Simulation summary

## AuGaSTe (space group Aem2)
PBE results
DOS near E_F (about ±0.4 eV): 0.130 states/eV per atom

## Ge3Si2C (space group Cm, No. 8), +3% shear strain between [001] and [010]
r2SCAN results
remark: doubtful: the cells may differ in a second way, such as a distortion that only some of them made, so their differences needn't come from the stated change
DOS near E_F (about ±0.4 eV): 0.081 states/eV per atom

## WMo2VSe8 (space group P-6m2, No. 187), +0.5% biaxial strain in the (0001) plane
rVV10 results
DOS near E_F (about ±0.4 eV): 0.174 states/eV per atom
spin polarization P close to the Fermi level: -24.19 %
highest spin moment of any atom: 0.820 μ_B

## ordered Ta0.5Nb0.5Te2 (space group P-3m1, No. 164)
LDA results
DOS near E_F (about ±0.4 eV): 0.582 states/eV per atom

## PdSbI (space group Pca2_1, No. 29), -4.5% biaxial strain in the (001) plane, other dimensions held
PBE+D3(BJ) results
DOS near E_F (about ±0.4 eV): 0.483 states/eV per atom
ΔE vs. the undeformed cell: 52.60 meV/atom
average of the two in-plane principal stresses (tension taken as positive): -8.541 GPa

## Ti4Mo4C5 (space group Cm, No. 8), -1% biaxial strain in the (010) plane
r2SCAN results
DOS near E_F (about ±0.4 eV): 0.489 states/eV per atom
ΔE vs. the undeformed cell: 3.638 meV/atom
average of the two in-plane principal stresses (tension taken as positive): -4.734 GPa

## GeSi5C5Sn (space group Cm), +1.2% shear strain between [100] and [010]
PBE results
DOS near E_F (about ±0.4 eV): 0.090 states/eV per atom

## ordered NbS0.25Se1.75 (space group P3m1, No. 156)
PBE+D3(BJ) results
remark: doubtful
DOS near E_F (about ±0.4 eV): 0.697 states/eV per atom

## HfNbV2O8 (space group C2/m, No. 12), +2.4% biaxial strain in the (100) plane, other dimensions held
RPBE results
remark: doubtful
DOS near E_F (about ±0.4 eV): 0.496 states/eV per atom
spin polarization P close to the Fermi level: 99.74 %

## thallium monotelluride (TlTe) (space group I4/mcm, No. 140)
PBE results
remark: doubtful
DOS near E_F (about ±0.4 eV): 0.251 states/eV per atom

## ordered W0.75Mo0.25HfSi2 (space group Pm, No. 6), on the lattice of W3Ti4MoSi8
PBEsol results
DOS near E_F (about ±0.4 eV): 0.502 states/eV per atom

## Au2Nb3S6Te (space group P-62m)
PBEsol results
DOS near E_F (about ±0.4 eV): 0.368 states/eV per atom

## CoNiCuAl3 (space group Pm, No. 6), -0.75% biaxial strain in the (010) plane
PBE results
DOS near E_F (about ±0.4 eV): 0.379 states/eV per atom
spin polarization P close to the Fermi level: -7.73 %
highest spin moment of any atom: 0.621 μ_B

## MoSi3C4 (space group Cm, No. 8)
WC results
remark: doubtful: the average over energy may be far from the value at the Fermi level itself, and can even change the other way
DOS near E_F (about ±0.4 eV): 0.235 states/eV per atom

## TiMoN2 (space group P-6, No. 174), +1.6% biaxial strain in the (0001) plane
r2SCAN results
DOS near E_F (about ±0.4 eV): 0.284 states/eV per atom
ΔE vs. the undeformed cell: 9.961 meV/atom
average of the two in-plane principal stresses (tension taken as positive): 9.682 GPa

## TiCoPt3Si10 (space group R3m, No. 160)
r2SCAN results
DOS near E_F (about ±0.4 eV): 0.267 states/eV per atom